DFT results

- Si2Cl6 adsorbed on bare θ-TaN(0001), ending in Ta, coverage 1.12 per nm², intact: r2SCAN+rVV10 (remark: the surface is metastable, as it has a lower form; at best metastable, as a reacted form is lower in r2SCAN+rVV10) shortest bond from adsorbate Cl to surface Ta 2.70 Å, largest change in Si-Cl bond length on adsorption 0.035 Å, largest change in Si-Si bond length on adsorption 0.002 Å